tetragonal SrFeIrP2 (I-4m2) by r2SCAN → mass per unit volume 7.27 g/cc
rhombohedral ScCu9Sn2 (R-3m) by r2SCAN → ε_2^inter(0.5 eV) 118, ε_2^inter(0.75 eV) 77, ε_2^inter(1 eV) 79, ε_2^inter(1.25 eV) 43, ε_2^inter(1.5 eV) 27, ε_2^inter(2 eV) 19
hexagonal beryllia (BeO) (P6_3/m) by r2SCAN → in-plane (ab) hole effective mass 4.3 m0, hole mass parallel to the c-axis 4.5 m0
D019 WIr3 (P63/mmc) by r2SCAN → bare plasma frequency ω_pl 4.76 eV, RMS Fermi velocity 4.95 ×10⁵ m/s, resistivity–mean free path product (ρλ) 11.5 ×10⁻¹⁶ Ω m², ħω_p,min 4.63 eV, maximum Drude plasma frequency 4.83 eV, ρ_0λ along the best axis 11.3 ×10⁻¹⁶ Ω m²
monoclinic Ba8AgAu4 (C2/m) by r2SCAN → principal component of the electric field gradient at the silver site -5.15 ×10²¹ V/m², (V_xx − V_yy)/V_zz at the Ag site 0.02
monoclinic SnTaO3 (C2) by r2SCAN → ε_2^inter(3 eV) 2.8, ε_2^inter(5 eV) 3.8
cubic Li4Ge (P2_13) by r2SCAN shifted to the HSE06 gap → α_direct at λ = 589 nm 70 per μm, ideal PCE at 0.5 μm absorber thickness (direct transitions only) 9.1 %
tetragonal LaCu2Zn2 (I4/mmm) by r2SCAN (remark: elastically unstable) → mass per unit volume 7.28 g/cc